PBEsol on r2SCAN+rVV10 geometries run on a shorted capacitor of polar (Pca21) Hf0.5Zr0.5O2 (111) between Ir(111) electrodes, 6 cation planes thick, ordered alloy, fcc Ir strained to fit the film, abrupt single-domain model, polarization counted from cubic fluorite, with 1/2 O removed and 1/2 N added for each outermost cation at its top interface (remark: not checked against measurements; such voltages were far off in lab checks, mostly with the wrong sign) finished: built-in voltage (top electron barrier minus bottom, at zero displacement field) = -0.29 V
HSE06 hybrid DFT run on monoclinic ZrO2 [P21/c], Ge on Zr's site next to Si on Zr's site, charge +1, spin 1/2, about C1 symmetry, nucleus: O with 3 Zr at 2.03 to 2.21 Å, 2.79 Å from the atom with the most spin finished: net p spin on the atom (in its PAW sphere) = 0.021 electrons
PBE0-D3(BJ)//ωB97X-D3(BJ) run on gas-phase dissociative electron attachment e⁻ + LaH(OEt)2 → LaH(OEt)⁻ + OEt (remark: not checked against measurements; a structure keeps a stray imaginary mode) finished: thermochemical threshold energy at 0 K = 3.94 eV
PBEsol on r2SCAN geometries run on titanium monosilicide (TiSi) [#62], Re_i (remark: not checked against measurements; it pushes an atom of Si off its site) finished: solution energy (against bulk Re) = 5.04 eV
LAK on r2SCAN geometries run on amorphous phase of In-Ga-Zn-O with 10:1:1 cation stoichiometry, O atom (bonded to 3 In and 1 Zn; 3.46 Å from the defect) at an O vacancy (charge 0; the missing O was bonded to 4 In; nearest metals In at 1.8 Å, In at 2.0 Å, In at 2.4 Å, In at 2.7 Å and In at 3.9 Å) (remark: such values missed their lab check; a learned potential made the glass) finished: quadrupole coupling C_Q of ¹⁷O = 4.51 MHz
RPBE-D3//r2SCAN+rVV10 run on MgCp2 adsorbed on bare GaN(10-10), coverage 1.01 per nm², intact (remark: not checked against measurements; partly dissociated, with a bond stretched by over 18%) finished: adsorption energy (negative if bound) = -2.89 eV
harmonic transition-state theory on r2SCAN+rVV10//rev-vdW-DF2 run on reaction Ir(EtCp)(cod)* → Ir(EtCp)* + cod* on Ir(111) precovered with 5.6 CO per nm², 1.61 nm² cell, cod: 1,5-cyclooctadiene (remark: the same calculation in rev-vdW-DF2 missed its lab check on clean surfaces' barriers; the barrier may be too high, as the path starts above the reactants' lowest state; DFT didn't follow the whole path; may be too fast, as any rise to the separated fragments isn't counted) finished: log10 of the forward rate constant in s⁻¹ (200 °C) = -8.1, log10 of the forward rate constant in s⁻¹ (300 °C) = -4.4, log10 of the forward rate constant in s⁻¹ (400 °C) = -1.9, log10 of the reaction probability per collision from the gas (300 °C, if the layer doesn't block it) = -7.7
r2SCAN on r2SCAN+rVV10 geometries run on W(110), with half a layer of O in threefold hollows (2×1), Hf atom (in C6H18HfN3; bonded to 3 N, and to 2 O of the surface) of the adsorbed product of the step Hf(NMe2)4 → Hf(NMe2)3* + NMe2*, coverage 0.88 per nm² (remark: the product may have lower forms) finished: Bader charge of Hf (ground state) = 2.38 e, Bader charge of Hf (with the core hole, counting its charge) = 2.28 e, adsorbate's gain of Bader electrons with the core hole (which overstates the charge transfer) = 0.82
DD-PBE0 on HSE06 geometries run on zinc-blende GaP [F-43m], Ru on Ga's site, charge -1, spin 1, about C3v symmetry, nucleus: P with 4 Ga at 2.36 to 2.38 Å, 5.98 Å from the atom with the most spin, mean of 3 alike (remark: the ground state is unsure; the isotropic part lacks core polarization) finished: isotropic ³¹P hyperfine coupling a = 15.3 MHz, axial ³¹P hyperfine coupling b (A∥ = a + 2b) = 1.24 MHz
r2SCAN meta-GGA run on rutile MgF2 [P42/mnm], C on Mg's site (remark: the spin is unsure) finished: local moment on the C atom (charge -1, in its PAW sphere) = 0.44 μB, local moment on the C atom (charge -2, in its PAW sphere) = 0.81 μB
LAK on r2SCAN geometries run on InGaZnO4 (amorphous, low density, 5.24 g/cm³), O atom (bonded to 1 In and 2 Ga; 3.37 Å from the defect) at interstitial H (charge +1; as a hydroxyl; nearest metals Ga at 2.4 Å, Ga at 2.6 Å, In at 2.8 Å, In at 3.1 Å and Zn at 3.3 Å) (remark: such values missed their lab check; a learned potential made the glass; includes a lasting rearrangement of the glass) finished: quadrupole coupling C_Q of ¹⁷O = 5.32 MHz
ωB97M-V//ωB97X-D3(BJ) run on the gas-phase insertion Al(CH3)2Cl + SiF2 → Al(SiF2CH3)(CH3)Cl finished: Gibbs energy of reaction at 300 °C and 1 bar = -17.4 kJ/mol, Gibbs energy of reaction at 400 °C and 1 bar = -0.7 kJ/mol